DFT results

## free pair of neutral sodium and zinc atoms, lowest-energy electronic solution found, vs. two non-interacting atoms
scalar-relativistic MP2 results
remark: not checked against measurements
interaction energy (1 Å apart): 54.21 eV
interaction energy (1.1 Å apart): 34.50 eV
interaction energy (1.2 Å apart): 22.79 eV
interaction energy (1.3 Å apart): 15.65 eV
interaction energy (1.4 Å apart): 11.11 eV
interaction energy (1.5 Å apart): 8.084 eV